methylated amorphous SiO2 with 2.8 Si-CH3/nm² and 1.4 OH/nm² (model of SiOCH), reaction O-H* + Si(NCO)4 → O-Si(NCO)3* + HNCO, cell footprint 1.45 nm² by r2SCAN+rVV10 (remark: one patch of a glass that a learned potential made; the slab may have a lower form) → dTS(H–N) of the bond formed in the reaction 1.44 Å, dTS(Si–O) of the bond formed in the reaction 1.76 Å, dTS(O–H) of the bond cleaved in the reaction 1.08 Å, dTS(Si–N) of the bond cleaved in the reaction 2.07 Å, lower bound on the magnitude of the imaginary vibrational frequency at the transition state 481 cm⁻¹, ΔZPE‡ relative to the separated reactants -0.05 eV
amorphous HfO2 with 6.7 OH per nm², reaction [C2H2N3]* + HfCp(NMe2)3 → NMe2* + [C2H2N3]Hf(C5H5)(NMe2)2* (HfCp(NMe2)3 = (cyclopentadienyl)tris(dimethylamido)hafnium) at a full inhibitor layer of 1,2,4-triazole (bound by triazole + OH* → C2H2N3* + H2O; 4.2 per nm²), less one molecule per cell,, 1.19 nm² cell, gas at 10 Pa by transition-state theory on rev-vdW-DF2//r2SCAN+rVV10 (remark: not checked against measurements; an unconfirmed saddle; one patch of a glass that a learned potential made; with estimated vibrations) → log k (base 10, k in s⁻¹) for the surface reaction from the adsorbed state at 250 °C -6.1
bare (100) face of TiN, tris(methylcyclopentadienyl)yttrium adsorbed on a full inhibitor layer of butanethiol (bound by BuSH → C4H9S* + ½ H2; 5.6 per nm²), less one molecule per cell,, cell footprint 1.78 nm² by transition-state theory on rev-vdW-DF2//r2SCAN+rVV10 (remark: not checked against measurements; its electronic state is in doubt; the reference layer relaxed to a lower form; with estimated vibrations) → base-10 logarithm of the rate constant for desorption of the intact molecule in s⁻¹ at 150 °C 12.7
O-precovered Ru(0001) (θ = 0.25 ML, hcp hollows, 2×2 structure), MoO2Cl2 adsorbed on a full inhibitor layer of butanethiol (bound by BuSH → C4H9S* + ½ H2; 5.7 per nm²), less one molecule per cell,, cell footprint 1.76 nm² by r2SCAN+rVV10 (remark: it binds more strongly between the inhibitors; the reference layer relaxed to a lower form) → closest approach of the molecule's Mo to any inhibitor H atom 3.17 Å, height of the precursor Mo atom above the topmost heavy atom of the undisturbed layer 1.3 Å, Q_Bader(adsorbate) -0.33 e
bare W(110), reaction [C5H14NSi]* + Si(OH)(OtBu)3 → OH* + [C5H14NSi]Si(OtBu)3* (Si(OH)(OtBu)3 = tris(tert-butoxy)(hydroxy)silane) at a full inhibitor layer of (dimethylamino)trimethylsilane (bound by SiMe3(NMe2) → SiC5H14N* + ½ H2; 2.0 per nm²), 1.48 nm² cell, gas at 10 Pa by transition-state theory on rev-vdW-DF2//r2SCAN+rVV10 (remark: not checked against measurements; from a constrained structure, not a true saddle; with estimated vibrations) → log k (base 10, k in s⁻¹) for the surface reaction from the adsorbed state at 250 °C -31.2